tungsten trisulphide [P4/nmm, tetragonal] by DFT (PBE) (remark: doubtful) -> elastic stiffness coefficient c11 86.40 GPa, elastic stiffness coefficient c12 40.85 GPa, elastic stiffness coefficient c13 1.20 GPa, elastic stiffness coefficient c33 2.89 GPa, elastic stiffness coefficient c44 -0.33 GPa